diamond cubic Si (space group Fd-3m), sulfur on a lattice site neighboring tellurium on a lattice site, spin magnetic moments of 1 and 0 μB in charge states +1 and 0, respectively by DFT-r2SCAN (remark: depends on the cell's size; such energies were too low in their lab check) => photon energy of vertical emission on electron capture at charge +1, if radiative 0.05 eV, optical ionization energy (vertical) for electron detrapping from charge 0 0.07 eV, vertical emission energy for radiative hole capture at charge state 0 0.70 eV, vertical optical ionization energy, hole to the valence band, initial charge state +1 0.72 eV